Computed values

With GW (G0W0 from PBEsol), we obtain for trigonal InAlN2 in P3m1 (-2.4% biaxial strain in the (10-10) plane) a computed band gap of 2.00 eV. In the lab, Al0.5In0.5N (alloy, wurtzite, P63mc) shows an optical gap of 2.56 eV (film, sputtered on sapphire, degenerate n-type 10^20-10^21 cm-3, Burstein-Moss shifted). Calculations on AlIn2N2P in I-4m2 with rSCAN yield a computed band gap of 0.00 eV.